Calculated properties

Task: estimate the r2SCAN result for interstitial H near the interface of amorphous HfO2 on amorphous InGa3Zn2O8 (0.6 Å into the amorphous InGa3Zn2O8 from interface 2, bonded to 1 O at charge +1, bonded to 1 Ga + 1 Hf at charge -1) (remark: one site in one model; shallow levels aren't counted).
Answer: thermodynamically stable charge state for all Fermi levels in the gap of amorphous InGa₃Zn₂O₈ 1 e